Simulation summary

the aqueous cleavage of the Si-N bond of Si(NH2)2F-NH2 (a cluster model of silicon nitride) by water (3 further explicit waters, in pure water, an alternative to the lowest path found, associative path) was studied in ωB97M-V/C-PCM//B3LYP-D4 (remark: this method missed its lab check; ωB97M-V's Si-N barriers are far below those from measured etch rates), where its Δ‡G at 25 °C (greatest increase from the reactants or any preceding local minimum) equals 73.8 kJ/mol. the aqueous oxidation of the Si-Si bond of SiH2(OH)-SiH2BH3⁻ (a cluster model of boron-doped silicon) by H2O2 (3 further explicit waters, etchant at 1 mol/L, multistep oxidation) was studied in LC-ωPBE-D3(BJ)/SMD//B3LYP-D4 (remark: this method missed its lab check), where its Δ‡G at 25 °C (greatest increase from the reactants or any preceding local minimum) equals 146.0 kJ/mol and its log₁₀(k_TST/s⁻¹) per bond (25 °C, [etchant] = 1 M) equals -12.8. the aqueous-phase water attack that cleaves the Si-O bond of a low-k carbon-doped oxide model (the Si(OSiH3)(CH3)2-OSiH3 cluster) (3 further explicit waters, in pure water, an alternative to the lowest path found, associative path) was studied in PBE0-D3(BJ)/SMD//B3LYP-D4 (remark: this method missed its lab check), where its Δ‡G at 25 °C (greatest increase from the reactants or any preceding local minimum) equals 127.2 kJ/mol. the aqueous cleavage of the Si-N bond of SiF-NH at a corner of the cage Si4(NH)6, whose other corners bear H (a cluster model of silicon nitride) by water (helped by H3PO4) (3 further explicit waters, etchant at 1 mol/L, associative path) was studied in PBE0-D3(BJ)/SMD//B3LYP-D4 (remark: this method missed its lab check; ωB97M-V's Si-N barriers are far below those from measured etch rates), where its Δ‡G at 25 °C (greatest increase from the reactants or any preceding local minimum) equals 17.0 kJ/mol and its log₁₀(k_TST/s⁻¹) per bond (25 °C, [etchant] = 1 M) equals 9.8. Si-N bond breaking in silicon nitride (modeled by the cluster Si(OH)3-NH2) by H2O with assistance from F⁻ in aqueous solution (3 further explicit waters, etchant at 1 mol/L, an alternative to the lowest path found, associative path) was studied in LC-ωPBE-D3(BJ)/SMD//B3LYP-D4 (remark: this method missed its lab check; ωB97M-V's Si-N barriers are far below those from measured etch rates), where its Δ‡G at 25 °C (greatest increase from the reactants or any preceding local minimum) equals 55.8 kJ/mol. Si–N bond cleavage in the silicon nitride cluster model Si(NHSiH3)2F-NHSiH3 by HF with H3PO4 in aqueous solution (3 further explicit waters, etchant at 1 mol/L, its parts already together, associative path) was studied in LC-ωPBE-D3(BJ)/SMD//B3LYP-D4 (remark: this method missed its lab check; ωB97M-V's Si-N barriers are far below those from measured etch rates), where its maximum Gibbs energy rise from the reactants or any on- or off-path minimum to a later transition state at 25 °C equals 78.6 kJ/mol and its log10 of the Eyring rate constant per bond (s⁻¹) at 25 °C and 1 M preassociated etchant equals -1.0. the aqueous cleavage of the Si-N bond of Si(NHSiH3)F2-NHSiH3 (a cluster model of silicon nitride) by F⁻ (3 further explicit waters, etchant at 1 mol/L, associative path) was studied in LC-ωPBE-D3(BJ)/SMD//B3LYP-D4 (remark: this method missed its lab check; ωB97M-V's Si-N barriers are far below those from measured etch rates), where its maximum Gibbs energy rise from the reactants or any on- or off-path minimum to a later transition state at 25 °C equals 64.5 kJ/mol and its log₁₀(k_TST/s⁻¹) per bond (25 °C, [etchant] = 1 M) equals 1.5. aqueous-phase scission of the silicon–oxygen bond in Si(OH)3-OSiH3 (a molecular model for SiO2) by H2SO4 (3 further explicit waters, etchant at 1 mol/L, its parts already together, associative path) was studied in r2SCAN-D4/SMD//B3LYP-D4 (remark: this method missed its lab check), where its Δ‡G at 25 °C (greatest increase from the reactants or any preceding local minimum) equals 66.5 kJ/mol and its log10 of the Eyring rate constant per bond (s⁻¹) at 25 °C and 1 M preassociated etchant equals 1.1. Within LC-ωPBE-D3(BJ)/SMD//B3LYP-D4, the aqueous cleavage of the Si-O bond of Si(CH3)-O at a corner of the cage Si4O6, whose other corners bear H (a cluster model of a low-k organosilicate) by HF with H3O⁺ (3 further explicit waters, etchant at 1 mol/L, its parts already together, an alternative to the lowest path found, direct path with no adduct) (remark: this method missed its lab check) is found to have a Δ‡G at 25 °C (greatest increase from the reactants or any preceding local minimum) of 79.6 kJ/mol. aqueous-phase scission of the silicon–oxygen bond in Si(OSiH3)2(OH)-OSiH3 (a molecular model for SiO2) by H3PO4 (3 further explicit waters, etchant at 1 mol/L, an alternative to the lowest path found, associative path) was studied in PBE0-D3(BJ)/SMD//B3LYP-D4 (remark: this method missed its lab check), where its Δ‡G at 25 °C (greatest increase from the reactants or any preceding local minimum) equals 78.7 kJ/mol. Within ωB97M-V/C-PCM//B3LYP-D4, the aqueous cleavage of the Si-O bond of SiF3-OSi(OSiH3)3 (a cluster model of SiO2) by F⁻ (3 further explicit waters, etchant at 1 mol/L, associative path) (remark: this method missed its lab check) is found to have a Δ‡G at 25 °C (greatest increase from the reactants or any preceding local minimum) of 43.1 kJ/mol and a log₁₀(k_TST/s⁻¹) per bond (25 °C, [etchant] = 1 M) of 5.2. the aqueous cleavage of the Si-C bond of Si(OH)3-C≡CH (a cluster model of a low-k film, as made or after a plasma) by HF (3 further explicit waters, etchant at 1 mol/L, associative path) was studied in LC-ωPBE-D3(BJ)/SMD//B3LYP-D4 (remark: this method missed its lab check), where its Δ‡G at 25 °C (greatest increase from the reactants or any preceding local minimum) equals 92.7 kJ/mol and its log₁₀(k_TST/s⁻¹) per bond (25 °C, [etchant] = 1 M) equals -3.4. Within ωB97M-V/SMD//B3LYP-D4, the aqueous cleavage of the B-N bond of B(NH2)(OH)-NHB(NH2)2 (a cluster model of boron nitride) by OH⁻ (3 further explicit waters, etchant at 1 mol/L, associative path) (remark: this method missed its lab check) is found to have a Δ‡G at 25 °C (greatest increase from the reactants or any preceding local minimum) of 82.4 kJ/mol, a log₁₀(k_TST/s⁻¹) per bond (25 °C, [etchant] = 1 M) of -1.6 and a log k2 (Eyring, per bond, k2 in M⁻¹ s⁻¹, 25 °C, infinite dilution) of -1.6. Si–Si oxidation by HO2⁻(aq) in silicon modeled as the SiH(SiH3)(OH)-SiH3 cluster (3 further explicit waters, etchant at 1 mol/L, multistep oxidation) was studied in DLPNO-CCSD(T)/CBS//B3LYP-D4 plus ωB97M-V/SMD solvation (remark: this method missed its lab check), where its Δ‡G at 25 °C (greatest increase from the reactants or any preceding local minimum) equals 34.1 kJ/mol and its log₁₀(k_TST/s⁻¹) per bond (25 °C, [etchant] = 1 M) equals 6.8. the aqueous cleavage of the Si-Cl bond of Si(SiH3)3-Cl (a cluster model of silicon after a halogen's etch) by F⁻ (3 further explicit waters, etchant at 1 mol/L, associative path) was studied in LC-ωPBE-D3(BJ)/SMD//B3LYP-D4 (remark: this method missed its lab check; rough, as its top isn't a saddle), where its Δ‡G at 25 °C (greatest increase from the reactants or any preceding local minimum) equals 47.3 kJ/mol and its log₁₀(k_TST/s⁻¹) per bond (25 °C, [etchant] = 1 M) equals 4.5. Within r2SCAN-D4/SMD//B3LYP-D4, Si–Br bond rupture in liquid water by H2O attack on SiH(SiH3)2–Br (a model cluster for halogen-etched Si) (3 further explicit waters, in pure water, an alternative to the lowest path found, direct path with no adduct) (remark: this method missed its lab check; rough, as a constrained structure stands in for a saddle) is found to have a Δ‡G at 25 °C (greatest increase from the reactants or any preceding local minimum) of 27.2 kJ/mol. Within LC-ωPBE-D3(BJ)/SMD//B3LYP-D4, HF2⁻-mediated Zr–O bond scission in the ZrO2 model cluster ZrF3-OZr(OH)3 in water (3 further explicit waters, etchant at 1 mol/L, a path on which the metal first binds the new group) (remark: this method missed its lab check; the metal has fewer neighbors than in many solids, so may react far more easily than its film; the metal may hold too few waters; ωB97M-V's barriers on metals are below measured ones; forms with a further bridge, which can be much lower, were left out) is found to have a Δ‡G at 25 °C (greatest increase from the reactants or any preceding local minimum) of 51.5 kJ/mol and a log₁₀(k_TST/s⁻¹) per bond (25 °C, [etchant] = 1 M) of 3.8. the aqueous cleavage of the Al-N bond of Al(OH)2(H2O)-NHAl(OH)2(H2O) (a cluster model of AlN) by acetic acid (3 further explicit waters, etchant at 1 mol/L, a path on which the metal first binds the new group) was studied in LC-ωPBE-D3(BJ)/SMD//B3LYP-D4 (remark: this method missed its lab check; the metal has fewer neighbors than in many solids, so may react far more easily than its film; the metal may hold too few waters; ωB97M-V's barriers on metals are below measured ones; forms with a further bridge, which can be much lower, were left out), where its Δ‡G at 25 °C (greatest increase from the reactants or any preceding local minimum) equals 55.7 kJ/mol and its log₁₀(k_TST/s⁻¹) per bond (25 °C, [etchant] = 1 M) equals 3.0. the aqueous cleavage of the Ge-Te bond of GeH2(OH)-TeGeH3 (a cluster model of GeTe) by HF (3 further explicit waters, etchant at 1 mol/L, an alternative to the lowest path found, associative path) was studied in PBE0-D3(BJ)/SMD//B3LYP-D4 (remark: this method missed its lab check), where its Δ‡G at 25 °C (greatest increase from the reactants or any preceding local minimum) equals 65.7 kJ/mol. Within r2SCAN-D4/SMD//B3LYP-D4, the aqueous cleavage of the Si-O bond of Si(CH3)(OH)2-OSiH3 (a cluster model of a low-k organosilicate) by HO2⁻ (keeping its O-O bond) (3 further explicit waters, etchant at 1 mol/L, associative path) (remark: this method missed its lab check) is found to have a Δ‡G at 25 °C (greatest increase from the reactants or any preceding local minimum) of 62.3 kJ/mol and a log₁₀(k_TST/s⁻¹) per bond (25 °C, [etchant] = 1 M) of 1.9. the aqueous cleavage of the Si-O bond of Si(OSi(OH)3)F2-OSi(OH)3 (a cluster model of SiO2) by HF (3 further explicit waters, etchant at 1 mol/L, associative path) was studied in LC-ωPBE-D3(BJ)/SMD//B3LYP-D4 (remark: this method missed its lab check), where its Δ‡G at 25 °C (greatest increase from the reactants or any preceding local minimum) equals 40.2 kJ/mol and its log₁₀(k_TST/s⁻¹) per bond (25 °C, [etchant] = 1 M) equals 5.8. Within r2SCAN-D4/SMD//B3LYP-D4, the breaking of the Si-N bond by HF2⁻(aq) in SiN_x modeled as the cluster Si(NHSiH3)(NH2)2-NH2 (3 further explicit waters, etchant at 1 mol/L, associative path) (remark: this method missed its lab check; ωB97M-V's Si-N barriers are far below those from measured etch rates) is found to have a Δ‡G at 25 °C (greatest increase from the reactants or any preceding local minimum) of 22.1 kJ/mol and a log₁₀(k_TST/s⁻¹) per bond (25 °C, [etchant] = 1 M) of 8.9. Within r2SCAN-D4/SMD//B3LYP-D4, Si–F bond rupture in liquid water by H2O attack on Si(SiH3)3–F (a model cluster for halogen-etched Si) (3 further explicit waters, in pure water, associative path) (remark: this method missed its lab check) is found to have a Δ‡G at 25 °C (greatest increase from the reactants or any preceding local minimum) of 66.7 kJ/mol and a log10 of the reaction rate per bond in 1/s from the Eyring equation for pure water at 25 °C of 1.1. Within LC-ωPBE-D3(BJ)/SMD//B3LYP-D4, aqueous-phase OH⁻-induced scission of the phosphorus–oxygen bond in PO(OH)2-OSi(OH)3 (a cluster representing phosphorus-doped silica glass) (3 further explicit waters, etchant at 1 mol/L, direct path with no adduct) (remark: this method missed its lab check) is found to have a Δ‡G at 25 °C (greatest increase from the reactants or any preceding local minimum) of 138.3 kJ/mol and a log₁₀(k_TST/s⁻¹) per bond (25 °C, [etchant] = 1 M) of -11.4. the aqueous cleavage of the Ga-O bond of Ga(OH)2(H2O)-OZn(OH)(H2O)2 (a cluster model of an oxide of In, Ga, Zn or Sn, such as IGZO or ITO) by HF2⁻ (3 further explicit waters, etchant at 1 mol/L, a path on which the metal first binds the new group) was studied in PBE0-D3(BJ)/SMD//B3LYP-D4 (remark: this method missed its lab check; the metal has fewer neighbors than in many solids, so may react far more easily than its film; the metal may hold too few waters; ωB97M-V's barriers on metals are below measured ones; forms with a further bridge, which can be much lower, were left out), where its maximum Gibbs energy rise from the reactants or any on- or off-path minimum to a later transition state at 25 °C equals 25.1 kJ/mol and its log₁₀(k_TST/s⁻¹) per bond (25 °C, [etchant] = 1 M) equals 8.4. the aqueous cleavage of the Si-Si bond of Si(SiH3)F2-SiH3 (a cluster model of silicon) by HCl (3 further explicit waters, etchant at 1 mol/L, its parts already together, associative path) was studied in LC-ωPBE-D3(BJ)/SMD//B3LYP-D4 (remark: this method missed its lab check), where its Δ‡G at 25 °C (greatest increase from the reactants or any preceding local minimum) equals 125.2 kJ/mol and its log10 of the Eyring rate constant per bond (s⁻¹) at 25 °C and 1 M preassociated etchant equals -9.1. Within PBE0-D3(BJ)/SMD//B3LYP-D4, the aqueous cleavage of the Si-C bond of Si(OH)3-CH2NH2 (a cluster model of a low-k film, as made or after a plasma) by OH⁻ (3 further explicit waters, etchant at 1 mol/L, associative path) (remark: this method missed its lab check) is found to have a Δ‡G at 25 °C (greatest increase from the reactants or any preceding local minimum) of 109.0 kJ/mol and a log₁₀(k_TST/s⁻¹) per bond (25 °C, [etchant] = 1 M) of -6.3. Within ωB97M-V/SMD//B3LYP-D4, hydrolytic cleavage of the germanium–oxygen bond of the GeO2 model compound GeCl(OH)2-OGeH3 by H3O⁺ in aqueous acid (3 further explicit waters, etchant at 1 mol/L, an alternative to the lowest path found, associative path) (remark: this method missed its lab check) is found to have a Δ‡G at 25 °C (greatest increase from the reactants or any preceding local minimum) of 57.8 kJ/mol. Within LC-ωPBE-D3(BJ)/SMD//B3LYP-D4, the aqueous cleavage of the Si-O bond of Si(OH)3-OSiH3 (a cluster model of SiO2) by HF with H3O⁺ (3 further explicit waters, etchant at 1 mol/L, its parts already together, associative path) (remark: this method missed its lab check) is found to have a Δ‡G at 25 °C (greatest increase from the reactants or any preceding local minimum) of 67.4 kJ/mol and a log10 of the Eyring rate constant per bond (s⁻¹) at 25 °C and 1 M preassociated etchant of 1.0. the aqueous cleavage of the Si-H bond of Si(OH)2F-H by HF2⁻ (3 further explicit waters, etchant at 1 mol/L, associative path) was studied in LC-ωPBE-D3(BJ)/SMD//B3LYP-D4 (remark: this method missed its lab check), where its Δ‡G at 25 °C (greatest increase from the reactants or any preceding local minimum) equals 63.9 kJ/mol and its log₁₀(k_TST/s⁻¹) per bond (25 °C, [etchant] = 1 M) equals 1.6. the aqueous cleavage of the Si-Si bond of SiH2(OH)-SiH2CH3 (a cluster model of carbon-doped silicon) by water (3 further explicit waters, in pure water, direct path with no adduct) was studied in ωB97M-V/C-PCM//B3LYP-D4 (remark: this method missed its lab check), where its Δ‡G at 25 °C (greatest increase from the reactants or any preceding local minimum) equals 137.4 kJ/mol and its log10 of the reaction rate per bond in 1/s from the Eyring equation for pure water at 25 °C equals -11.3. the aqueous cleavage of the Sn-O bond of Sn(OH)2F-OSn(OH)3 (a cluster model of SnO2) by water (3 further explicit waters, in pure water, hydrolysis) was studied in LC-ωPBE-D3(BJ)/SMD//B3LYP-D4 (remark: this method missed its lab check; the metal has fewer neighbors than in many solids, so may react far more easily than its film; the metal may hold too few waters; ωB97M-V's barriers on metals are below measured ones; forms with a further bridge, which can be much lower, were left out), where its Δ‡G at 25 °C (greatest increase from the reactants or any preceding local minimum) equals 43.7 kJ/mol and its log10 of the reaction rate per bond in 1/s from the Eyring equation for pure water at 25 °C equals 5.1.